Computed values

rev-vdW-DF2 gives ordered Cd₀.₅Mg₀.₅Se (P6̄m2) (remark: doubtful) a density of states within about 0.2 eV of the Fermi level of 0.083 states/eV per atom. DFT (PBEsol) gives CeAlGe (I4₁md) (+3% [100] uniaxial strain) a density of states within about 0.2 eV of the Fermi level of 2.217 states/eV per atom, a spin polarisation near the Fermi level of 78.28 %, a largest spin moment on one atom of 0.706 μB, an energy relative to the unstrained cell of 4.684 meV/atom and a uniaxial stress, positive in tension of 2.329 GPa. DFT (PBE) gives LuTiNbAl (Pmm2) (using the LuHfNbAl cell parameters) a density of states within about 0.2 eV of the Fermi level of 1.370 states/eV per atom and a mean Fermi velocity of 2.117 10⁵ m/s. DFT (PBE) predicts that Ba₂HfNbO₆ (P4/mmm) (applied [001]–[110] shear of +6.75%) has a density of states within about 0.2 eV of the Fermi level of 0.222 states/eV per atom. DFT (PBE) predicts that Ti₄TaGa₄Al (C2/m) (-1% [001] uniaxial strain) has a density of states within about 0.2 eV of the Fermi level of 0.669 states/eV per atom, an energy relative to the unstrained cell of 0.953 meV/atom and a uniaxial stress, positive in tension of -1.567 GPa. DFT (PBE) predicts that CoNiCu₂ (Pmm2) (+1% [100] uniaxial strain) has a density of states within about 0.2 eV of the Fermi level of 0.908 states/eV per atom, a spin polarisation near the Fermi level of -56.72 %, a largest spin moment on one atom of 1.788 μB and an energy relative to the unstrained cell of 0.512 meV/atom. DFT (PBEsol) predicts that WReS₄ (P6̄m2) (external pressure of 6 GPa) has a density of states within about 0.2 eV of the Fermi level of 0.484 states/eV per atom and a largest spin moment on one atom of 0.000 μB. AM05 gives ordered WGe₀.₅Si₁.₅ (Amm2) (+2% [100] uniaxial strain) (remark: doubtful: the k-mesh, or the interpolation on it, may be too coarse) a density of states within about 0.2 eV of the Fermi level of 0.124 states/eV per atom. DFT (PBEsol) predicts that molybdenum diboride (P6₃/mmc) (under biaxial strain of +3% in the (112̄0) plane) has a density of states within about 0.2 eV of the Fermi level of 0.217 states/eV per atom, an energy relative to the unstrained cell of 35.29 meV/atom and a mean in-plane stress, positive in tension of 19.79 GPa. DFT (PBE) gives NbP (P-6m2) a density of states within about 0.2 eV of the Fermi level of 0.269 states/eV per atom, a shear modulus (Hill average) of 113.7 GPa, a Young's modulus (Hill average) of 283.3 GPa, an energy relative to the I41md structure of 7.82 meV/atom, a Poisson's ratio (Hill average) of 0.246 and a longitudinal speed of sound in a polycrystal of 7.249 km/s. WC predicts that ZrNbTi₂Si₄ (Pmm2) has a density of states within about 0.2 eV of the Fermi level of 0.553 states/eV per atom. WC gives L10 TiGa (P4/mmm) a density of states within about 0.2 eV of the Fermi level of 0.733 states/eV per atom and a mean Fermi velocity of 4.146 10⁵ m/s. DFT (PBE) predicts that NbV4Mo (F-43m) (remark: doubtful) has a density of states within about 0.2 eV of the Fermi level of 0.573 states/eV per atom. r2SCAN meta-GGA gives B19 TiPd (Pmma) (+3% uniaxial strain along [010]) a density of states within about 0.2 eV of the Fermi level of 1.150 states/eV per atom, a mean Fermi velocity of 2.856 10⁵ m/s, an energy relative to the unstrained cell of 8.820 meV/atom and a uniaxial stress, positive in tension of 5.460 GPa. optB88-vdW predicts that TaPtSe₄ (P2/m) (external pressure of 6 GPa) has a density of states within about 0.2 eV of the Fermi level of 0.578 states/eV per atom. r2SCAN meta-GGA gives Cd₃BiNAs₂ (P6̄m2) a density of states within about 0.2 eV of the Fermi level of 0.163 states/eV per atom. WC predicts that MnFe2 (P-3m1) (+0.75% biaxial strain in the (0001) plane) has a density of states within about 0.2 eV of the Fermi level of 1.276 states/eV per atom, a mean Fermi velocity of 2.704 10⁵ m/s, a spin polarisation near the Fermi level of 51.26 % and a largest spin moment on one atom of 2.094 μB. DFT (PBEsol) predicts that Nb₂SiC (P4/mmm) (under biaxial strain of +2% in the (001) plane) has a density of states within about 0.2 eV of the Fermi level of 0.550 states/eV per atom, a mean Fermi velocity of 5.458 10⁵ m/s, an energy relative to the unstrained cell of 17.11 meV/atom and a mean in-plane stress, positive in tension of 9.462 GPa. DFT (PBEsol) gives MnFePtNi₅ (P4/mmm) ((100) plane strained biaxially by -3%, remaining dimensions unchanged) a density of states within about 0.2 eV of the Fermi level of 0.888 states/eV per atom, a spin polarisation near the Fermi level of -19.56 %, a largest spin moment on one atom of 3.107 μB, an energy relative to the unstrained cell of 34.06 meV/atom and a mean in-plane stress, positive in tension of -16.88 GPa. DFT-LDA predicts that MgNbC₂ (P4/mmm) has a density of states within about 0.2 eV of the Fermi level of 0.485 states/eV per atom and a mean Fermi velocity of 4.617 10⁵ m/s. DFT (PBE) gives L12 La₃In (Pm3̄m) (under biaxial strain of -1% in the (110) plane) a density of states within about 0.2 eV of the Fermi level of 1.441 states/eV per atom, an energy relative to the unstrained cell of 1.342 meV/atom and a mean in-plane stress, positive in tension of -0.727 GPa. DFT (PBE) predicts that Au (Fm-3m) (+1.6% biaxial strain in the (001) plane) has a density of states within about 0.2 eV of the Fermi level of 0.283 states/eV per atom and a mean Fermi velocity of 13.49 10⁵ m/s. rSCAN predicts that rock salt zirconium(III) nitride (Fm3̄m) (+3% [111] uniaxial strain) has a density of states within about 0.2 eV of the Fermi level of 0.316 states/eV per atom and a mean Fermi velocity of 10.29 10⁵ m/s. DFT (PBEsol) gives Ba2CoZnS4 (P4/mmm) a density of states within about 0.2 eV of the Fermi level of 0.454 states/eV per atom and a spin polarisation near the Fermi level of -69.94 %.